First-principles data

Crystal; Symmetry; Case; Theory; Computed energy band gap [eV]
Cd6S2Te3Se; P1, No. 1; keeping the Hg6S2Te3Se lattice; HISS; 1.85